Calculated properties

Hf6FeCo2N6 in Fmmm by r²SCAN => Fe–neighbour distance averaged over the 2 closest atoms 1.984 Å
V5FeC2 in Pmn21 by r²SCAN => Fe–neighbour distance averaged over the 2 closest atoms 2.007 Å